| compound | space group | functional | splitting of the top two valence bands [eV] |
|---|---|---|---|
| Rb2TeSe2 | Cmc21 | r2SCAN+rVV10 | 0.27 |
| Li4TlSbO6 | C2 | DFT-r2SCAN | 0.04 |
| C12H11N3O3 | P-1, No. 2 | r2SCAN+rVV10 | 0.25 |
| Tl2RaPo2 | R-3m, No. 166 | r2SCAN+rVV10 | 0.64 |
| C7H6CuIN4 | C2, No. 5 | r2SCAN+rVV10 | 0.01 |
| Au2CsAsS4 | I222, No. 23 | r2SCAN+rVV10 | 0.44 |
| C17H16HgO2S2 | P21, No. 4 | r2SCAN+rVV10 | 0.00 |
| K3TmP2O8 | P21/m, No. 11 | DFT-r2SCAN | 0.00 |
| ReK2O3 | P63/mcm, No. 193 | DFT-r2SCAN | 0.00 |
| C10H22Br2N4O2 | P-1 | r2SCAN+rVV10 | 0.01 |
| Na2(SH)Br | P21/m | DFT-r2SCAN | 0.22 |
| MgCdGeCl6 | P42nm | r2SCAN+rVV10 | 0.00 |
| LiTaO3 (lithium tantalate) | P213, No. 198 | DFT-r2SCAN | 0.00 |
| AgCsB2Cl8 | P-3, No. 147 | r2SCAN+rVV10 | 0.01 |
| MgS2O6·6H2O | P-1, No. 2 | r2SCAN+rVV10 | 0.08 |
| Sm2O2CN2 | P-3m1, No. 164 | DFT-r2SCAN | 0.00 |
| C10H6N8 | P21/c, No. 14 | r2SCAN+rVV10 | 0.00 |
| K6SI2Cl2 | C2/m, No. 12 | r2SCAN+rVV10 | 0.03 |
| CaTe (calcium telluride) | P63/mmc, No. 194 | r2SCAN+rVV10 | 0.00 |
| ScNa3Sb2Te6 | C2/m, No. 12 | r2SCAN+rVV10 | 0.67 |
| AlInCu2Te4 | I-4, No. 82 | r2SCAN+rVV10 | 0.00 |
| Rb3La2HoTe6 | C2/m | r2SCAN+rVV10 | 0.00 |
| wadeite-type TiRb2Si3O9 | - | DFT-r2SCAN | 0.00 |
| SiP (silicon phosphide) | R3m, No. 160 | r2SCAN+rVV10 | 1.35 |